formula, space group, functional, result
Bi2GeO5, Cm, r2SCAN meta-GGA, mean Bader charge (Bi) 1.92 e; mean Bader charge (Ge) 2.44 e; mean Bader charge (O) -1.26 e
Zr6RhAu5, C2/m, r2SCAN meta-GGA, mean Bader charge (Zr) 1.51 e; mean Bader charge (Rh) -1.53 e; mean Bader charge (Au) -1.50 e
C9H9ClN4O, "P-1, triclinic", r2SCAN+rVV10, mean Bader charge (C) 0.39 e; mean Bader charge (H) 0.16 e; mean Bader charge (O) -1.26 e; mean Bader charge (N) -0.84 e; mean Bader charge (Cl) -0.26 e
Sr10CuFe4O20, I4/m, r2SCAN+U, mean Bader charge (Sr) 1.60 e; mean Bader charge (Cu) 1.31 e; mean Bader charge (Fe) 1.94 e; mean Bader charge (O) -1.25 e
GeO2, "C2/c, monoclinic", r2SCAN meta-GGA, mean Bader charge (Ge) 2.58 e; mean Bader charge (O) -1.29 e
Y6Cu2Zn, Immm, r2SCAN meta-GGA, mean Bader charge (Y) 1.04 e; mean Bader charge (Cu) -1.95 e; mean Bader charge (Zn) -2.33 e
PaOBr, C2/m, r2SCAN+rVV10, mean Bader charge (Pa) 2.06 e; mean Bader charge (O) -1.40 e; mean Bader charge (Br) -0.67 e
ScGa, "Cmcm, orthorhombic", r2SCAN meta-GGA, mean Bader charge (Sc) 1.50 e; mean Bader charge (Ga) -1.50 e
Na3LuSi2O7, P63/m, r2SCAN meta-GGA, mean Bader charge (Na) 0.88 e; mean Bader charge (Lu) 2.26 e; mean Bader charge (Si) 3.31 e; mean Bader charge (O) -1.65 e
CrNi2Ir, "Pmm2, orthorhombic", r2SCAN meta-GGA, mean Bader charge (Cr) 0.91 e; mean Bader charge (Ni) -0.07 e; mean Bader charge (Ir) -0.76 e
Zr2V2SnSi, P4mm, r2SCAN meta-GGA, mean Bader charge (Zr) 1.25 e; mean Bader charge (V) 0.51 e; mean Bader charge (Sn) -1.63 e; mean Bader charge (Si) -1.89 e
Fr2MgSe2, "Ibam, orthorhombic", r2SCAN+rVV10, mean Bader charge (Fr) 0.77 e; mean Bader charge (Mg) 1.63 e; mean Bader charge (Se) -1.59 e
Na2S, P63/mmc, r2SCAN meta-GGA, mean Bader charge (Na) 0.83 e; mean Bader charge (S) -1.66 e
Ni3Zn2Al, "P4/mmm, tetragonal", r2SCAN meta-GGA, mean Bader charge (Ni) -0.80 e; mean Bader charge (Zn) 0.23 e; mean Bader charge (Al) 1.95 e
LiWPt6, "P4/mmm, tetragonal", r2SCAN meta-GGA, mean Bader charge (Li) 0.87 e; mean Bader charge (W) 1.48 e; mean Bader charge (Pt) -0.39 e
La2PdO4, "P4/ncc, tetragonal", r2SCAN meta-GGA, mean Bader charge (La) 2.13 e; mean Bader charge (Pd) 0.72 e; mean Bader charge (O) -1.25 e